DFT results

At the DD-r2SCAN level, a N interstitial defect adjacent to a H interstitial defect in m-HfO2 (μ_tot(q = +3) = 1 μB, μ_tot(q = +2) = 0 μB, q = +2 in a metastable atomic configuration) (remark: the pair isn't bound at some charges; the host also self-traps holes; such barriers missed their lab check, and real ones can be far lower) shows a classical hole-capture energy barrier from the crossing of the configuration-coordinate curves, initial charge +2 of 0.03 eV and a Marcus barrier for hole capture in charge state +2 of 0.01 eV.